{"formula": "(110)-oriented Mo surface carrying 50% of a monolayer of O in threefold hollows with 2×1 ordering", "case": "reaction H2S → SH* + H* (dissociative adsorption), 1.12 nm² cell", "xc": "r²SCAN+rVV10", "remark": "not checked against measurements", "energy of adsorption before reaction, with negative values for bound states [eV]": -0.81, "overall reaction energy, from the separated reactants to the product [eV]": -1.37, "ΔE_rxn from the separated reactants to the product, at the most favourable site found [eV]": -2.04}
{"formula": "sinoite (disilicon dinitride oxide)", "case": "Si-site Zn, charge -1, spin 1/2, about C1 symmetry, nucleus: N with 3 Si at 1.72 to 1.73 Å, 2.72 Å from the atom with the most spin", "xc": "HSE", "l = 1 component of the spin population in the atom's PAW sphere [electrons]": 0.034}
{"formula": "gaseous SiCl(OMe)⁺", "case": "doublet, cation of: chloro(methoxo)silicon", "xc": "ωB97X-D3(BJ)", "Hirshfeld charge q(Si) [e]": 0.75, "Hirshfeld charge q(Cl) [e]": 0.12, "Hirshfeld fragment charge of CH3O [e]": 0.12, "Hirshfeld N_α − N_β for the Si atom": 0.69, "Hirshfeld N_α − N_β for the Cl atom": 0.17, "Hirshfeld spin population of the methoxide ligand": 0.14}
{"formula": "the first transition state in the aqueous cleavage of the Si-O bond of Si(OSiH3)2F-OSiH3 (a cluster model of SiO2) by HF with acetic acid", "case": "3 further explicit waters, etchant at 1 mol/L, its parts already together, associative path; at this point: Si-F forms", "xc": "ωB97M-V/SMD//B3LYP-D4", "Wiberg index of the scissile Si–O bond to the leaving group": 0.72, "central Si atomic charge (IAO) [e]": 1.95, "IAO-derived partial atomic charge on the O being displaced [e]": -1.01, "Wiberg index for the partially formed Si-F bond": 0.20}
{"formula": "zinc blende GaN with Mg on 16.7% of the cation sites and Ti on 16.7% of the cation sites", "case": "stress-free, one quasi-random Ga32Mg8Ti8N48 cell", "xc": "r²SCAN+rVV10", "average QTAIM atomic charge of Ga [e]": 1.64, "average QTAIM atomic charge of Ti [e]": 2.03, "average QTAIM atomic charge of Mg [e]": 1.69, "average QTAIM atomic charge of N [e]": -1.71}
{"formula": "OH-covered monoclinic HfO2(-111) (2.3 terminal OH nm⁻², 2.3 bridging OH nm⁻²)", "case": "band of the skeletal bend at C bonded to two C and N (mixed with the skeletal bend at CH bonded to two C; skeletal bend at Hf bonded to N and six O; the 3rd highest in wavenumber of 4 such; one mode per cell) at the reacting site after the step OH* + aniline → NHPh* + H2O, 1.3 nm² cell", "xc": "GGA-PBEsol", "remark": "such values missed their lab check in r2SCAN+rVV10; the product may have lower forms", "ν̃_harm [cm^-1]": 475}
{"formula": "PH3 surface species on a Mo3Si(110) slab with silicon termination", "xc": "rev-vdW-DF2", "remark": "this method missed its lab check", "adsorption energy (negative values indicate binding) [eV]": -1.33}
{"formula": "aqueous cleavage of the Si-Si bond of SiH-Si under the dimer of a nine-atom cage cut from Si(100) and capped with H (a cluster model of silicon) by F⁻", "case": "3 further explicit waters, etchant at 1 mol/L, direct path with no adduct", "xc": "ωB97M-V/C-PCM//B3LYP-D4", "remark": "this method missed its lab check", "ΔG(separated reactants → reactant complex) at 25 °C [kJ mol⁻¹]": 39.4, "ΔG‡ of the first step (concerted Si–F formation and Si–Si cleavage) measured from the separated reactants at 25 °C [kJ mol⁻¹]": 93.7, "free energy at 25 °C of the bond-cleaved intermediate with a new group on the centre, relative to the isolated reactants [kJ mol⁻¹]": 77.4, "G_rel of the 2nd TS (H transfer, 25 °C, reference: reactants at infinite separation) [kJ mol⁻¹]": 117.2, "Gibbs free energy change from the separated reactants to the product complex at 25 °C [kJ mol⁻¹]": -24.9}
{"formula": "β-Si3N4(0001) with 6.0 OH and 6.0 NH per nm²", "case": "C atom (in C3H9Si; bonded to 3 H and Si; one of 3 alike) of the adsorbed product of the step O-H* + SiMe3(NMe2) → O-SiMe3* + HNMe2, coverage 0.67 per nm²", "xc": "r²SCAN+rVV10", "remark": "the surface is metastable, as it has a lower form; the product may have lower forms", "C-H bond distance [angstrom]": 1.09, "C-Si bond distance [angstrom]": 1.86, "vertical offset Δz from the highest non-H atom of the pre-adsorption surface [angstrom]": 2.2}
{"formula": "Al2O3 on Ge(001)", "case": "model's 27 Al atoms bonded to five O in the amorphous Al2O3 in a stack", "xc": "PBEsol on HSE06 geometries", "remark": "atoms' shifts narrowly missed their lab check; one small model of the interface; the frozen core made Al's shifts 12% off in test molecules", "mean initial-state ΔBE(Al 2p) relative to the a-Al2O3 interior average [eV]": 0.06, "minimum initial-state ΔBE(Al 2p) vs. mean line in the a-Al2O3 interior [eV]": -1.05, "highest initial-state Al 2p CLS from the average line in the interior of the amorphous Al2O3 [eV]": 1.04}
{"formula": "tetragonal hafnium dihydride", "case": "r2SCAN structure", "xc": "LAK", "ρ₀λ product along a (constant mean free path approximation) [×10⁻¹⁶ Ω m²]": 18.6, "resistivity–mean free path product for transport along c, constant-λ approximation [×10⁻¹⁶ Ω m²]": 18.1, "resistivity-mean free path product ρλ in the constant-λ approximation (from the orientationally averaged conductivity) [×10⁻¹⁶ Ω m²]": 18.4}
{"formula": "L12 Pt3Ga", "case": "r2SCAN structure", "xc": "LAK", "remark": "the lattice has imaginary phonons at 295 K in one or more functionals", "G/A (ballistic) across (001) [×10¹⁵ S/m²]": 0.691, "G/A (ballistic) across (110) [×10¹⁵ S/m²]": 0.667, "G/A (ballistic) across (111) [×10¹⁵ S/m²]": 0.685}
{"formula": "vacancy-compensated Co-doped Pca2₁ Hf0.5Zr0.5O2, Co on 3.12% of cation sites and vacancies on 1.56% of O sites", "case": "stress-free, one quasi-random Zr16Hf15CoO63 cell, uniform polarization reversal with oxygen crossing the cation planes, through Pbcm", "xc": "r²SCAN", "remark": "not checked against measurements", "ferroelectric switching energy barrier [meV per formula unit]": 154.0, "ΔE(reversed − initial), same dopant site occupancy [meV per formula unit]": 0.6, "ferroelectric polarization P_s along c, half of the total reversal 2P_s [μC/cm2]": 67.6}
{"formula": "electron-induced heterolytic cleavage ReOF5 → ReOF4⁺ + F⁻ in the gas phase", "xc": "r²SCAN-D4//ωB97X-D3(BJ)", "remark": "not checked against measurements", "thermochemical onset at 0 K [eV]": 10.03}
{"formula": "amorphous SiO2 with a surface OH density of 4.1 nm⁻²", "case": "Hf atom (in a molecule with no bond to the surface; bonded to 12 C) of intact adsorbed HfCp2Me2, coverage 0.69 per nm²", "xc": "r²SCAN ΔSCF on r²SCAN+rVV10 geometries", "remark": "not checked against measurements; one small patch, and a learned potential made the glass; the surface is metastable, as it has a lower form; less sure for a transition metal in a compound", "core-level Hf 4f7/2 binding-energy shift (relative to Hf bonded to 12 C in gaseous HfCp2Me2) [eV]": -0.17, "initial-state part of the Hf 4f7/2 shift (relative to Hf bonded to 12 C in gaseous HfCp2Me2) [eV]": 0.45, "final-state (screening) part of the Hf 4f7/2 shift (relative to Hf bonded to 12 C in gaseous HfCp2Me2) [eV]": -0.62}
{"formula": "Ca5Hg3", "sg": "No. 140", "case": "r2SCAN structure", "xc": "LAK + Boltzmann transport with a constant mean free path", "remark": "not checked against measurements", "transverse ordinary magnetoresistance Δρ/ρ_0 (three-axis mean, B × mean free path = 100 T·nm) [%]": 8.1, "transverse ordinary magnetoresistance Δρ/ρ_0 (three-axis mean, B × mean free path = 1000 T·nm) [%]": 120, "ordinary (orbital) longitudinal magnetoresistance averaged over three axes at a field–mean-free-path product of 100 T nm [%]": 3.4, "ordinary (orbital) longitudinal magnetoresistance averaged over three axes at a field–mean-free-path product of 1000 T nm [%]": 33}
{"formula": "CoSi2", "case": "A step (close-packed, with a square microfacet) on the (111) surface, fluorite structure, unreconstructed, terrace ending in a whole Si-Co-Si layer, one layer high, from the vicinal (223) surface with terraces 15.2 Å wide, lowest-energy edge termination in PBEsol at midway chemical potentials, whose least coordinated atom is Si with 5 neighbours, with 1 more Si atom per period than the crystal and its terraces would have, mean over the Si atoms with 6 neighbours within 2.76 Å", "xc": "GGA-PBEsol", "outward relaxation perpendicular to the vicinal surface relative to the bulk-terminated position [angstrom]": -0.10, "mean signed deviation of bond lengths from their bulk values [%]": -1.7}
{"formula": "SrCu2Si2", "sg": "No. 139", "xc": "r²SCAN + SOC", "remark": "not checked against measurements", "G/A (ballistic) across (001) [×10¹⁵ S/m²]": 0.663, "G/A (ballistic) across (100) [×10¹⁵ S/m²]": 0.567, "G/A (ballistic) across (110) [×10¹⁵ S/m²]": 0.551, "G/A (ballistic) across (101) [×10¹⁵ S/m²]": 0.586, "G/A (ballistic) across (111) [×10¹⁵ S/m²]": 0.563, "ballistic conductance per area, mean over all planes [×10¹⁵ S/m²]": 0.600}
{"formula": "SiMe3(OH) adsorbed on bare α-Al2O3(0001)", "case": "coverage 0.73 per nm², intact", "xc": "RPBE-D3//r²SCAN+rVV10", "remark": "not checked against measurements; at best metastable, as a reacted form is lower in r2SCAN+rVV10", "E_ads (negative for stable adsorption) [eV]": -1.72}
{"formula": "two-atom system of uncharged V and Zr in free space", "case": "lowest electronic state found, spin-unrestricted", "xc": "scalar-relativistic CCSD(T)", "remark": "less sure, as one determinant describes the pair poorly; unlike r2SCAN's", "2M_S at R = 1.5 Å": 3}
{"formula": "clean Si(001)-(2×1) apart from the reaction site", "case": "reaction SiH2Cl* → SiHCl* + H* (decomposition of an adsorbed fragment; the group's H moves to a surface Si atom that is bonded to its site, and its Si atom bonds to a surface Si atom that is bonded to its site) at neighbouring atoms of two dimers in one row (Si-SiH2Cl and Si-Cl), 2.36 nm² cell", "xc": "HSE06-D3(BJ)//r²SCAN+rVV10", "remark": "not checked against measurements; a bare dimer is flat rather than buckled in some state; a structure isn't fully relaxed; its electronic state is in doubt", "reaction energy for forming the product at the most favorable site found [eV]": -0.93}
{"formula": "reaction Al(CH3)* → Al* + CH3* on Al-terminated θ-CuAl2(001)", "xc": "optB88-vdW//rev-vdW-DF2", "remark": "the same calculation in rev-vdW-DF2 missed its lab check", "reaction barrier measured from the adsorbed reactant [eV]": 0.31}
{"formula": "amorphous In-Ga-Zn oxide (In:Ga:Zn = 4:1:1)", "case": "In atom (bonded to 5 O; 2.72 Å from the defect) at interstitial H (charge +1; as a hydroxyl; nearest metals Ga at 2.4 Å, In at 2.7 Å, In at 2.7 Å, Ga at 2.9 Å and Ga at 3.1 Å)", "xc": "r²SCAN", "remark": "not checked against measurements; a learned potential made the glass; without the cell's charged background, about 0.2 eV higher per unit of positive charge; with the core hole its sign may differ", "initial-state chemical shift of the In 1s binding energy from its mean in the defect-free film [eV]": 0.25, "defect-induced initial-state shift in the In 1s binding energy of the same atom [eV]": 0.40}
{"formula": "monoclinic (P21/c) ZrO2 with Al on 12.5% of the cation sites, Ge on 6.25% of the cation sites and compensating vacancies on 3.12% of the O sites", "case": "stress-free, one quasi-random Zr26Al4Ge2O62 cell", "xc": "HSE06 on r²SCAN+rVV10 geometries", "remark": "not checked against measurements; the polar phase is strongly distorted", "energy relative to the polar orthorhombic Pca2_1 phase [meV per formula unit]": -97.6}
{"formula": "gas-phase formation of Ti(SiH3)Br3 and SiH3Br from TiBr4 and Si2H6 by silylation", "xc": "ωB97M-V//ωB97X-D3(BJ)", "remark": "not checked against measurements", "enthalpy of reaction at 298 K [kJ mol⁻¹]": 55.3, "reaction Gibbs energy Δ_rG at 100 °C and 1 bar [kJ mol⁻¹]": 48.7, "reaction Gibbs energy Δ_rG at 200 °C and 1 bar [kJ mol⁻¹]": 47.2, "reaction Gibbs energy Δ_rG at 300 °C and 1 bar [kJ mol⁻¹]": 45.7, "reaction Gibbs energy Δ_rG at 400 °C and 1 bar [kJ mol⁻¹]": 44.3}
{"formula": "a shorted capacitor of polar (Pca21) Hf0.5Zr0.5O2 (001) between O-ended IrO2(100) electrodes", "case": "4 cation planes thick, ordered alloy, rutile IrO2 strained to fit the film, abrupt single-domain model, polarization counted from cubic fluorite, polarity named as it started, at the interface that the polarization points toward", "xc": "r²SCAN+rVV10", "remark": "not checked against measurements; the film distorted out of its phase; the film reconstructed here", "Zr(film)–O(electrode) contacts per unit interface area [per nm²]": 6.3, "d_min(Zr_film–O_electrode) [angstrom]": 2.10, "mean separation of film Zr and electrode O atoms in contact across the interface [angstrom]": 2.36, "Hf(film)–Ir(electrode) contacts per unit interface area [per nm²]": 6.3, "d_min(Hf_film–Ir_electrode) [angstrom]": 2.70, "mean separation of film Hf and electrode Ir atoms in contact across the interface [angstrom]": 3.26}
{"formula": "amorphous InGaZnO4 of low density (5.24 g/cm³)", "case": "O atom (bonded to 1 In and 2 Ga; 3.95 Å from the defect) at interstitial H (charge -1; as H on metal; nearest metals In at 1.8 Å, Zn at 2.7 Å, Zn at 2.7 Å, Ga at 2.9 Å and Ga at 3.3 Å)", "xc": "r²SCAN", "remark": "such values missed their lab check; a learned potential made the glass; usually not the lowest form at this charge", "C_Q(¹⁷O) [MHz]": 5.41, "quadrupolar asymmetry": 0.12}
{"formula": "the gas-phase dissociative electron attachment e⁻ + SbMe2(iPr) → SbMe(iPr) + CH3⁻", "xc": "B2GP-PLYP-D3(BJ)//ωB97X-D3(BJ)", "remark": "not checked against measurements", "thermochemical onset at 0 K [eV]": 2.52}
{"formula": "amorphous In-Ga-Zn oxide (In:Ga:Zn = 2:3:1)", "case": "O atom (bonded to 3 In and 1 Zn at 2.01 to 2.27 Å), defect-free, quenched sample 1", "xc": "r²SCAN with semicore states", "remark": "such values missed their lab check; a learned potential made the glass", "C_Q(¹⁷O) [MHz]": -1.77}
{"formula": "amorphous ternary oxide containing indium and gallium in a mole ratio of 1 to 2", "case": "In atom (neighbours O at 2.09, 2.15, 2.18 and 2.20 Å; nearest metal Ga at 3.23 Å; 1.9 Å from the defect) with the most spin in its sphere at an O vacancy (charge +1; the missing O was bonded to 1 In and 2 Ga; nearest metals In at 1.9 Å, Ga at 1.9 Å, Ga at 2.3 Å, Ga at 3.1 Å and Ga at 3.7 Å)", "xc": "r²SCAN", "remark": "not checked against measurements; a learned potential made the glass; this method's Ga and In couplings were 30 to 70% too small in two measured radicals; the isotropic part lacks core polarization; this form is never the stable one in HSE06", "A_iso(¹¹⁵In) [MHz]": 2241, "principal value of A(¹¹⁵In) with the smallest magnitude [MHz]": 2177, "A_mid(¹¹⁵In) (hyperfine principal value of intermediate magnitude) [MHz]": 2183, "principal hyperfine parameter A_ii of ¹¹⁵In (largest in magnitude) [MHz]": 2363}
{"formula": "ScSi (scandium monosilicide)", "sg": "No. 63", "case": "Si interstitial, in an open site, not as a dumbbell, lowest such form found", "xc": "r²SCAN", "defect relaxation volume (96-site supercell) [Å³]": 16.4, "Bader net charge of the silicon interstitial [e]": -1.07}
{"formula": "N_O in amorphous In-Zn oxide (In:Zn = 1:1)", "case": "at an O site originally bonded to Zn at 1.95 Å, In at 2.05 Å, In at 2.11 Å, Fermi level at the conduction band minimum, against ½N2 and ½O2", "xc": "HSE", "remark": "a learned potential made the glass; not checked against measurements, and a related check on crystals missed; a single hole may be bound too weakly; one site in one model", "ΔE_f (charge 0) [eV]": 4.59}